Calculated properties

r2SCAN meta-GGA gives neutral Al on the Ga site in ordered YGa1.5Al1.5 (R-3m) (32-atom host supercell) an average outward movement of the atoms coordinating the defect site of -0.001 Å and a maximum host-atom displacement Δr_max of 0.041 Å.